First-principles data

Q: What does HSE06 hybrid DFT give for the (001) surface of CsTiF4 (P4/nmm) (ending in half a plane of Cs over Cs, from the bulk band edges)?
A: The electron affinity (EA) is -0.09 eV.

Task: estimate the HSE06 hybrid DFT result for B$_{Ge}$–Si$_{Ge}$ in Ge (germanium) (remark: shallow levels aren't counted).
Answer: stable charge state for all Fermi levels in the gap -1 e

Q: What does HSE06 on a learned potential's paths give for O migration by the vacancy mechanism in BiScO3 (C2/c) (charge: -2, path: the easiest)?
A: The E$_m$ is 0.56 eV.

Q: What does r2SCAN meta-GGA give for the (101) surface of SrAg2Ge2 (I4/mmm) (ending in half a plane of Sr over Ag)?
A: The surface energy σ is 0.90 J/m^2.

Task: estimate the RPA+ on r2SCAN's orbitals result for a Schottky pair in RbF (rock-salt).
Answer: energy of formation as dissociated, fully charged defects 2.33 eV

Q: What does r2SCAN+rVV10 with HSE06 band edges give for Nb$_{Hf}$ in α-hafnium molybdate (4f (1/3, 2/3, z) with z = 0.03)?
A: The 0–0 transition energy for hole capture starting from charge state 0 is 3.54 eV, the reorganization energy for hole capture by the q = 0 defect is 0.40 eV, the mean phonon energy E$_{ph}$ for capture of a hole by the 0 charge state is 108 meV, the lower bound on the Huang–Rhys factor S for hole capture in charge state 0 is 3.7, the classical activation energy for non-radiative capture of a hole by the defect with charge 0 is 6.14 eV and the free-to-bound emission peak (radiative hole capture, initial q = 0) is 3.14 eV.

Q: What does r2SCAN+U give for the (111) facet of monoclinic Sr$_2$CrMoO$_6$ (C2/m) (terminated by 2 O over O)?
A: The local moment on the chromium atoms nearest the surface is 2.15 μB and the local moment on the molybdenum atoms nearest the surface is 0.42 μB.

Task: estimate the r2SCAN with HSE06 band edges result for Si$_{Ga}$ in orthorhombic lanthanum gallate (Pnma) (remark: further charges may be stable).
Answer: trap level E$_t$ − E$_v$ (+/0) 5.41 eV and donor ionization energy (+/0) 0.01 eV

Q: What does r2SCAN meta-GGA give for the (110) facet of orthorhombic Ba$_2$PdO$_3$ (Immm) (terminated by half a layer of O over Ba$_2$PdO$_2$)?
A: The calculated surface band gap is 0.00 eV.

Task: estimate the r2SCAN+rVV10 result for the (101) facet of tetragonal BaCdSbF (P4/nmm) (terminated by Sb over CdF).
Answer: change in distance of the outermost Sb atoms from the slab midplane on relaxation 0.08 angstrom

Task: estimate the r2SCAN with HSE06 band edges result for Fe$_{Si}$ in 4H-silicon carbide (P6$_3$mc) (2b position, fractional coordinates 1/3, 2/3, 0.25).
Answer: luminescence band width at room temperature for capture of an electron by the defect with charge +1 0.34 eV

Task: estimate the HSE06 hybrid DFT result for the (001) facet of orthorhombic (H$_3$O)CdCl$_3$ (Pnma) (terminated by H$_2$Cl over O, from the bulk band edges).
Answer: electron affinity (EA) 3.09 eV